Calculations on Zn_2 on the (101) surface of α-cristobalite SiO$_{2}$ bearing 4.9 F atoms per nm² (energetically preferred flat adsorption geometry) with r²SCAN+rVV10 yield a shortest intracluster Zn–Zn distance of 2.93 Å, a shortest interatomic distance to F in the surface of 3.49 Å, a cluster net charge from Bader analysis of 0.08 e, a cluster net spin magnetic moment from Hirshfeld analysis of 0.0 Bohr magnetons and an E$_{adh}$ (vs. isolated cluster at its as-adsorbed geometry, positive if bound) of 0.27 eV.
With r²SCAN+rVV10, we obtain for Zn5 cluster on Ag(111) (energetically preferred flat adsorption geometry) a shortest intracluster Zn–Zn distance of 2.59 Å, a shortest interatomic distance to Ag in the surface of 2.59 Å, a cluster net charge from Bader analysis of 0.57 e, a cluster net spin magnetic moment from Hirshfeld analysis of 0.0 Bohr magnetons and an E$_{adh}$ (vs. isolated cluster at its as-adsorbed geometry, positive if bound) of 5.82 eV.
Calculations on a 5-atom Zn cluster on bare rutile TiO2(110) (lowest heaped or upright form) with r²SCAN+rVV10 (remark: depends on the slab's thickness) yield a shortest intracluster Zn–Zn distance of 2.31 Å, a shortest interatomic distance to O in the surface of 1.93 Å, a cluster net charge from Bader analysis of 1.55 e, a cluster net spin magnetic moment from Hirshfeld analysis of 0.0 Bohr magnetons and an E$_{adh}$ (vs. isolated cluster at its as-adsorbed geometry, positive if bound) of 4.19 eV.
Calculations on 2-atom Zn cluster on CH$_{3}$-covered Si(111) with full coverage of one CH$_{3}$ on each top-layer Si atom (most stable structure that is 3D or stands on the surface) with r²SCAN+rVV10 yield a shortest intracluster Zn–Zn distance of 2.92 Å, a shortest interatomic distance to H in the surface of 3.09 Å, a cluster net charge from Bader analysis of 0.02 e, a cluster net spin magnetic moment from Hirshfeld analysis of 0.0 Bohr magnetons and an E$_{adh}$ (vs. isolated cluster at its as-adsorbed geometry, positive if bound) of 0.14 eV.
Calculations on Zn_2 on bare wz-ZnO(10$\bar{1}$0) (most stable structure that is 3D or stands on the surface) with r²SCAN+rVV10 yield a shortest intracluster Zn–Zn distance of 2.57 Å, a shortest interatomic distance to O in the surface of 2.00 Å, a cluster net charge from Bader analysis of 0.40 e, a cluster net spin magnetic moment from Hirshfeld analysis of 0.0 Bohr magnetons and an E$_{adh}$ (vs. isolated cluster at its as-adsorbed geometry, positive if bound) of 1.53 eV.